First-principles data

formula & system & functional & d_min(C–Ir), adsorbate C to surface Ir [angstrom] & length of the longest C-C bond within the adsorbed species [angstrom] \\
\hline
ring-C6 adsorbed on Ir(211) & ring-C6: a ring of bare carbon atoms & rev-vdW-DF2 & 1.94 & 1.50 \\